F6 Ga1 Pb1 Rb1 [No. 149] | DFT (r2SCAN) | 4p orbital population per Rb atom (occupied states): 6.0 | mean energy of the filled rubidium 4p states measured from the valence band edge: -7.79 eV | 6s orbital population per Pb atom (occupied states): 1.9 | mean energy of the filled lead 6s states measured from the valence band edge: -4.27 eV | 6p orbital population per Pb atom (occupied states): 0.6 | mean energy of the filled lead 6p states measured from the valence band edge: -3.07 eV
Si1 Ti5 [No. 65] | DFT (r2SCAN) | theoretical Eg: 0.00 eV
Eu1 Mo4 O16 Rb5 [No. 10] | DFT (r2SCAN) | Bader volume averaged over Rb sites: 25.0 Å^3 | Bader volume averaged over Eu sites: 16.1 Å^3 | Bader volume averaged over Mo sites: 11.0 Å^3 | Bader volume averaged over O sites: 17.6 Å^3
As1 B2 Ta3 [No. 194] | DFT (r2SCAN) | bare intraband plasma frequency ħω_p: 2.75 eV | unscreened plasma energy (minimum over polarisation directions): 2.23 eV | ħω of the lowest plasmon: 22.11 eV | solar absorptivity of the opaque material: 46 % | fraction of daylight transmitted by a 10-nm-thick film: 23 % | width of the photon-energy range with hyperbolic dispersion: 0.00 eV
Li1 Te2 Ti1 [No. 164] | DFT (r2SCAN) | Ti 3d partial density of states at the Fermi level per eV per Ti atom: 0.90 | Te 5s partial density of states at the Fermi level per eV per Te atom: 0.001 | Te 5p partial density of states at the Fermi level per eV per Te atom: 0.14
Cl6 Cs2 Pb1 Pd1 [No. 225] | r²SCAN+rVV10 | atomic volume: 29.6 Å3/atom
Ti5NbRh2 [I4/mmm] | DFT (r2SCAN) | NN Ti–Nb separation: 2.73 Å | NN Ti–Rh separation: 2.73 Å | minimum Ti–Ti interatomic distance: 2.73 Å
C₁₂H₁₀CuN₂O₆ [No. 9] | r²SCAN+rVV10 | atomic volume: 9.2 Å3/atom